First-principles data

Crystal, Space group, Case, Method, Remark, Energy of formation [eV]
V₉W₄, No. 166, "v_W⁰ center (15-fold site), V-rich environment, 52 atoms per supercell", r²SCAN+SOC, doubtful: it includes the strain energy of another functional's geometry, 5.02
Ti3WAl2C2, P3m1, "neutral Al-on-C antisite (next to 6 Ti), 32-atom cell, from the pure elements", LDA, doubtful: it includes the strain energy of another functional's geometry, 5.71
Zr₅Ru₆Al, No. 71, "V_Zr⁰ center (site 3 of 3), supercell size: 24 atoms, reference: pure elements", MS0, doubtful: it includes the strain energy of another functional's geometry, 5.19
CaNiSi₃, No. 107, "V_Si⁰ center (5-fold site), supercell size: 25 atoms, reference: pure elements", PBEsol, -, 1.46
HfPt₄Se₁₀, No. 164, "V_Se⁰ center (site 2 of 5), supercell size: 45 atoms, reference: pure elements", PET-OMAD-S (machine-learned potential), doubtful: it includes the strain energy of another functional's geometry, 1.94
CaCuAs, No. 187, "Oᵢ⁰ center, supercell size: 24 atoms, reference: pure elements", MACE-MPA-0 (machine-learned potential), -, -2.86
BeHg₆Te₇, No. 146, "V_Te⁰ center (site 3 of 3), supercell size: 28 atoms, reference: pure elements", r²SCAN+SOC, doubtful: it includes the strain energy of another functional's geometry, 1.50
Y₈ZnTe₄Se₃, No. 166, "Zn_Y⁰ center (next to 2 Se, 3 Te and 1 Zn), supercell size: 32 atoms, reference: pure elements", r2SCAN, -, 2.18
CdIn₂SeTe₃, No. 1, "Te_Cd⁰ center, supercell size: 35 atoms, reference: pure elements", optB88-vdW, doubtful: it includes the strain energy of another functional's geometry, 2.17
MgScPt₄Si₂, No. 38, "Sc_Pt⁰ center (site 1 of 2), supercell size: 24 atoms, reference: pure elements", PET-OMat-S (machine-learned potential), -, 0.96
Y₂CuSe, No. 166, "Cu_Y⁰ center, supercell size: 28 atoms, reference: pure elements", r2SCAN, -, 2.29
Ca6YSe8, Fm-3m, "neutral Se vacancy (5-fold site), 30-atom cell, from the pure elements", PET-MAD-S 1.6 (machine-learned potential), -, 1.53
Ba₃Mn₂WO₉, No. 164, "Liᵢ⁰ center, supercell size: 30 atoms, reference: pure elements", HSE06, doubtful: it includes the strain energy of another functional's geometry, -0.23
V₁₆SiC₄, No. 12, "v_V⁰ center (site 2 of 6), supercell size: 42 atoms, reference: pure elements", r²SCAN+D3(BJ)-ATM, -, 4.58
Hg3Zn2SeTe4, Imm2, "neutral Zn vacancy (next to 4 Te), 30-atom cell, from the pure elements", r²SCAN+D3(BJ), -, 2.28
Ge₄Si₃C₃, No. 8, "V_Ge⁰ center (next to 1 Ge and 3 Si), supercell size: 30 atoms, reference: pure elements", HSE06, doubtful: it includes the strain energy of another functional's geometry, -0.66